DFT results

ωB97X-D3(BJ) gives the gas-phase protolysis Ru(CH3O)F4 + CH3OH → Ru(CH3O)2F3 + HF (remark: a ground state's spin is unsure) a newly formed Ru–O bond distance in product 1 of 1.79 Å, a Mayer bond order (MBO) of the newly formed Ru–O bond in the first product of 1.09 and a Hirshfeld charge q(Ru) in the first product of 0.87 e.